compound  space group  method  N_5d(EF) of Pt in states/(eV·Pt atom)  N_4s(EF) of As in states/(eV·As atom)  N_4p(EF) of As in states/(eV·As atom)  N_4p(EF) of Se in states/(eV·Se atom)
PtAsSe  P213  r²SCAN  0.61  0.13  0.26  0.45